Relaxed structures from a DFT study of As on Ge's site next to Sb on Ge's site in Ge (Fd-3m)

They can include metastable forms and reference structures, such as a clean host or a free molecule. Learned potentials proposed many of the starting structures, and made any amorphous part.

A periodic cell (AsGe254Sb), relaxed in r2SCAN:
256
Lattice="-11.352 11.352 11.352 11.352 -11.352 11.352 11.352 11.352 -11.352" pbc="T T T"
Ge 9.889 12.701 -9.863
Ge 8.512 8.509 -8.507
Ge 11.336 11.291 -8.453
Ge 12.769 7.09 -7.092
Ge 7.1 12.769 -7.1
Ge 9.927 9.88 -7.042
Ge 8.512 5.675 -5.675
Ge 5.677 8.515 -5.676
Ge 8.512 11.345 -5.671
Ge 5.68 14.187 -5.677
Ge 11.353 8.48 -5.642
Ge 7.094 4.256 -4.257
Ge 12.768 4.255 -4.256
Ge 4.257 7.096 -4.258
Ge 15.598 7.101 -4.263
Ge 7.089 9.935 -4.253
Ge 12.769 9.93 -4.252
Ge 4.257 12.77 -4.258
Ge 9.93 12.769 -4.257
Ge 9.929 7.074 -4.236
Ge 8.513 2.837 -2.837
Ge 5.676 5.677 -2.839
Ge 11.351 5.663 -2.825
Ge 17.01 5.683 -2.845
Ge 2.844 8.526 -2.845
Ge 8.512 8.514 -2.836
Ge 14.186 8.516 -2.834
Ge 5.674 11.353 -2.834
Ge 11.35 11.352 -2.837
Ge 2.838 14.191 -2.839
Ge 12.769 1.418 -1.42
Ge 9.931 4.25 -1.411
Ge 4.266 4.255 -1.416
Ge 15.602 4.259 -1.421
Ge 7.094 7.095 -1.418
Ge 12.768 7.095 -1.417
Ge 4.259 9.935 -1.415
Ge 9.931 9.933 -1.418
Ge 1.419 12.772 -1.42
Ge 7.095 12.772 -1.419
Ge 4.257 15.608 -1.42
Ge 1.42 18.447 -1.421
Ge 8.514 0 -0.002
Ge 14.189 0.002 -0.001
Ge 5.679 2.83 0.008
Ge 11.352 2.835 0.003
Ge 17.023 2.842 -0.004
Ge 2.833 5.687 -0.028
Ge 8.513 5.675 0.001
Ge 14.186 5.678 0.002
Ge 5.674 8.51 0.003
Ge 11.35 8.515 0.001
Ge 2.836 11.352 -0.001
Ge 8.512 11.351 -0.001
Ge 0.002 14.19 0.003
Ge 5.675 14.189 -0.001
Ge 2.838 17.028 -0.002
Ge 0.007 19.863 0.008
As 0.721 2.116 0.722
Ge 1.425 -1.42 1.425
Ge 12.77 -1.416 1.417
Ge 18.452 -1.413 1.421
Ge 4.257 1.413 1.425
Ge 9.93 1.421 1.418
Ge 15.607 1.421 1.417
Ge 7.094 4.259 1.421
Ge 12.769 4.258 1.42
Ge 4.251 7.09 1.421
Ge 9.932 7.094 1.418
Ge 1.416 9.934 1.417
Ge 7.093 9.932 1.42
Ge -1.421 12.772 1.42
Ge 4.253 12.771 1.417
Ge 9.931 12.77 1.418
Ge 1.417 15.611 1.418
Ge -1.422 18.447 1.421
Ge 4.259 18.442 1.418
Ge 1.488 4.3 1.489
Ge 8.517 -2.836 2.835
Ge 14.191 -2.833 2.834
Ge 5.682 -0.001 2.839
Ge 11.351 0.006 2.832
Ge 17.028 0.003 2.835
Ge 8.514 2.84 2.839
Ge 14.189 2.84 2.836
Ge -0.029 5.687 2.834
Ge 5.68 5.677 2.845
Ge 11.351 5.678 2.839
Ge 17.015 5.683 2.844
Ge -2.846 8.526 2.844
Ge 2.834 8.514 2.835
Ge 8.517 8.516 2.837
Ge -0.002 11.352 2.836
Ge 5.671 11.351 2.834
Ge -2.84 14.191 2.839
Ge 2.832 14.19 2.832
Ge 8.511 14.188 2.835
Ge -0.002 17.028 2.839
Ge 5.673 17.025 2.835
Ge 2.838 19.859 2.839
Ge 2.898 2.853 2.899
Ge 9.933 -1.409 4.248
Ge 4.247 15.608 4.248
Ge 12.771 -4.251 4.251
Ge 4.255 -1.417 4.255
Ge 15.61 -1.418 4.256
Ge 1.425 1.413 4.258
Ge 7.099 1.42 4.26
Ge 12.77 1.422 4.254
Ge -1.417 4.255 4.267
Ge 4.309 4.262 4.31
Ge 9.933 4.258 4.257
Ge 15.607 4.253 4.259
Ge -4.259 7.096 4.258
Ge 1.42 7.09 4.252
Ge 7.098 7.1 4.255
Ge 12.771 7.096 4.258
Ge -1.416 9.935 4.259
Ge 4.255 9.931 4.256
Ge 9.936 9.931 4.255
Ge -4.258 12.77 4.258
Ge 1.416 12.771 4.254
Ge 7.089 12.77 4.251
Ge -1.421 15.608 4.257
Ge 5.672 -2.835 5.673
Ge 11.353 -2.822 5.66
Ge 2.838 -0.001 5.683
Ge 8.517 0.004 5.674
Ge 14.191 0.004 5.672
Ge 0.007 2.83 5.679
Ge 5.709 2.836 5.71
Ge 11.352 2.839 5.676
Ge -2.84 5.677 5.677
Ge 2.844 5.677 5.681
Ge 8.515 5.677 5.677
Ge 14.188 5.672 5.675
Ge -5.677 8.515 5.677
Ge 0.002 8.51 5.675
Ge 5.675 8.513 5.676
Ge 11.354 8.515 5.681
Ge 8.506 11.346 5.664
Ge -2.835 11.353 5.675
Ge 2.833 11.351 5.672
Ge -5.678 14.187 5.681
Ge -0.002 14.189 5.676
Ge 5.659 14.188 5.66
Ge 2.834 17.024 5.674
Ge 12.765 -7.073 7.076
Ge 9.911 -4.224 7.062
Ge 7.088 -1.408 7.089
Ge 12.771 -1.412 7.09
Ge 4.259 1.42 7.1
Ge 9.934 1.421 7.096
Ge -4.257 4.256 7.095
Ge 1.42 4.259 7.095
Ge 7.115 4.26 7.116
Ge 12.769 4.257 7.096
Ge -1.418 7.095 7.095
Ge 4.255 7.1 7.099
Ge 9.934 7.095 7.095
Ge 15.607 7.091 7.09
Ge -4.254 9.935 7.09
Ge 1.419 9.932 7.094
Ge 7.093 9.932 7.094
Ge -7.101 12.769 7.101
Ge -1.42 12.772 7.096
Ge 4.25 12.77 7.09
Ge 9.911 12.776 7.076
Ge 7.061 15.63 7.062
Ge 14.185 -8.485 8.503
Ge 11.35 -5.616 8.454
Ge 8.506 -2.821 8.507
Ge 5.673 0.004 8.518
Ge 11.353 0.003 8.512
Ge -2.838 2.837 8.513
Ge 2.838 2.84 8.515
Ge 8.527 2.839 8.527
Ge -5.676 5.675 8.513
Ge 0 5.675 8.513
Ge 5.676 5.677 8.516
Ge 11.352 5.677 8.515
Ge -8.508 8.509 8.513
Ge -2.837 8.514 8.513
Ge 2.836 8.516 8.518
Ge 8.512 8.513 8.513
Ge -5.672 11.345 8.513
Ge 5.663 11.346 8.507
Ge -0.001 11.351 8.513
Ge 11.323 11.356 8.503
Ge 2.834 14.188 8.512
Ge 8.453 14.191 8.454
Ge 7.061 -4.224 9.912
Ge 12.765 -4.238 9.912
Ge 4.247 -1.409 9.934
Ge 9.93 -1.412 9.931
Ge 1.417 1.421 9.931
Ge 7.095 1.421 9.935
Ge -1.412 4.25 9.932
Ge 4.257 4.258 9.934
Ge 9.94 4.259 9.941
Ge -4.237 7.074 9.93
Ge 1.417 7.094 9.933
Ge 7.095 7.095 9.934
Ge -7.043 9.88 9.928
Ge -1.419 9.933 9.932
Ge 4.255 9.931 9.937
Ge 9.935 9.923 9.936
Ge -9.864 12.701 9.89
Ge -4.258 12.769 9.931
Ge 7.075 12.776 9.912
Sb 10.089 -7.251 10.09
Ge 11.347 -2.833 11.348
Ge -8.454 11.291 11.337
Ge 8.502 11.356 11.324
Ge 8.453 -5.616 11.351
Ge 5.659 -2.822 11.354
Ge 2.832 0.006 11.352
Ge 8.511 0.003 11.354
Ge 0.002 2.835 11.352
Ge 5.675 2.839 11.353
Ge -2.825 5.663 11.351
Ge 2.838 5.678 11.351
Ge 8.514 5.677 11.353
Ge -5.643 8.48 11.354
Ge 0 8.515 11.351
Ge 5.68 8.515 11.355
Ge 7.075 -7.073 12.766
Ge 4.25 -4.251 12.772
Ge 9.911 -4.238 12.766
Ge 1.416 -1.416 12.771
Ge 7.089 -1.412 12.772
Ge 4.253 1.422 12.771
Ge -4.257 4.255 12.769
Ge 1.419 4.258 12.77
Ge 7.095 4.257 12.77
Ge -1.418 7.095 12.769
Ge 4.257 7.096 12.772
Ge -4.253 9.93 12.77
Ge 8.502 -8.485 14.186
Ge 2.833 -2.833 14.191
Ge -0.002 0.002 14.19
Ge 5.671 0.004 14.191
Ge 2.836 2.84 14.19
Ge 0.001 5.678 14.187
Ge 5.674 5.672 14.189
Ge 4.255 -1.418 15.611
Ge 1.416 1.421 15.608
Ge -1.422 4.259 15.603
Ge 4.259 4.253 15.607
Ge -4.264 7.101 15.599
Ge 7.089 7.091 15.607
Ge 2.834 0.003 17.029
Ge -0.004 2.842 17.024
Ge -2.846 5.683 17.011
Ge 2.844 5.683 17.016
Ge 1.42 -1.413 18.453
